First-principles data

[PBE0-D3(BJ)//ωB97X-D3(BJ)] the gas-phase dissociative ionization e⁻ + AlH2(PH3) → AlH2⁺ + PH3 + 2 e⁻ (remark: not checked against measurements): thermodynamic energy threshold E_thr at 0 K = 7.90 eV
[B2GP-PLYP-D3(BJ)//ωB97X-D3(BJ)] HfBr₃⁺ formation from gas-phase HfClBr₃ (e⁻ + HfClBr₃ → HfBr₃⁺ + Cl + 2e⁻) (remark: not checked against measurements): thermodynamic energy threshold E_thr at 0 K = 12.77 eV
[PBE0-D3(BJ)//ωB97X-D3(BJ)] gas-phase ion-pair formation e⁻ + Mn(MeCp)(CO) → Mn(CO)⁺ + MeCp⁻ + e⁻ (remark: not checked against measurements): thermodynamic energy threshold E_thr at 0 K = 8.33 eV
[r2SCAN-D4//ωB97X-D3(BJ)] gas-phase dissociative ionization e⁻ + Fe(CO)4(NCMe) → Fe(CO)3(NCMe)⁺ + CO + 2 e⁻, NCMe: acetonitrile (remark: not checked against measurements; the double hybrid and the other functionals disagree; a ground state's spin is unsure): thermodynamic energy threshold E_thr at 0 K = 8.43 eV
[B2GP-PLYP-D3(BJ)//ωB97X-D3(BJ)] gas-phase ion-pair formation e⁻ + Mn(EtCp)2 → Mn(EtCp)⁺ + EtCp⁻ + e⁻ (remark: not checked against measurements; a ground state's spin is unsure): thermodynamic energy threshold E_thr at 0 K = 7.73 eV
[B2GP-PLYP-D3(BJ)//ωB97X-D3(BJ)] ClCO⁺ formation from gas-phase COCl₂ (e⁻ + COCl₂ → ClCO⁺ + Cl + 2e⁻) (remark: not checked against measurements): thermodynamic energy threshold E_thr at 0 K = 11.47 eV
[ωB97M-V//ωB97X-D3(BJ)] gas-phase dissociative electron attachment e⁻ + Si(CH2Ph)F3 → Si(CH2Ph)F2 + F⁻ (remark: not checked against measurements): thermodynamic energy threshold E_thr at 0 K = 3.70 eV
[CCSD(T)//ωB97X-D3(BJ)] the gas-phase dissociative ionization e⁻ + BBr3(SMe2) → BBr2(SMe2)⁺ + Br + 2 e⁻ (remark: not checked against measurements): thermodynamic energy threshold E_thr at 0 K = 9.59 eV
[PBE0-D3(BJ)//ωB97X-D3(BJ)] gas-phase ion-pair formation e⁻ + V(NMe2)3 → V(NMe2)2⁺ + NMe2⁻ + e⁻ (remark: not checked against measurements): thermodynamic energy threshold E_thr at 0 K = 8.57 eV
[B2GP-PLYP-D3(BJ)//ωB97X-D3(BJ)] the gas-phase dissociative electron attachment e⁻ + Co(OH)2 → Co(OH) + OH⁻ (remark: not checked against measurements): thermodynamic energy threshold E_thr at 0 K = 2.77 eV
[r2SCAN-D4//ωB97X-D3(BJ)] gas-phase dissociative ionization e⁻ + Hf(SiH3)(OMe)3 → Hf(OMe)3⁺ + SiH3 + 2 e⁻ (remark: not checked against measurements): thermodynamic energy threshold E_thr at 0 K = 8.72 eV
[PBE0-D3(BJ)//ωB97X-D3(BJ)] gas-phase ion-pair formation e⁻ + Ir(acac)(chd) → Ir(acac)⁻ + chd⁺ + e⁻, acac: acetylacetonato, chd: 1,3-cyclohexadiene (remark: not checked against measurements; a ground state's spin is unsure): thermodynamic energy threshold E_thr at 0 K = 11.50 eV
[B2GP-PLYP-D3(BJ)//ωB97X-D3(BJ)] gas-phase ion-pair formation e⁻ + MoCl4(NCMe)2 → MoCl3(NCMe)2⁺ + Cl⁻ + e⁻, NCMe: acetonitrile (remark: not checked against measurements): thermodynamic energy threshold E_thr at 0 K = 5.37 eV
[PBE0-D3(BJ)//ωB97X-D3(BJ)] ionizing electron–SiH₂(OH) collision in the gas phase that yields the SiH₂ cation, a neutral OH fragment and 2 free electrons (remark: not checked against measurements): thermodynamic energy threshold E_thr at 0 K = 13.25 eV
[B2GP-PLYP-D3(BJ)//ωB97X-D3(BJ)] gas-phase dissociative ionization e⁻ + Cu(acac)(NH3) → Cu(acac)⁺ + NH3 + 2 e⁻, acac: acetylacetonato (remark: not checked against measurements; the double hybrid and the other functionals disagree): thermodynamic energy threshold E_thr at 0 K = 9.64 eV
[r2SCAN-D4//ωB97X-D3(BJ)] the gas-phase dissociative electron attachment e⁻ + MoOCl(NH2) → MoOCl⁻ + NH2 (remark: not checked against measurements; a ground state's spin is unsure): thermodynamic energy threshold E_thr at 0 K = 2.36 eV